Computed values

Calculations on ordered K$_{1.5}$Li$_{0.5}$O (Pn-3m) (P = 4 GPa) with DFT-r2SCAN yield a volume of 17.6 Å³/atom.